DFT results

Y2Co3Al9 (space group C2/c, No. 15) | r2SCAN, from the Fermi surface | mean plasma frequency 2.86 eV
Cu11CoIn4S16 (space group P-4m2, No. 115) | r2SCAN+rVV10, from the Fermi surface | mean plasma frequency 2.65 eV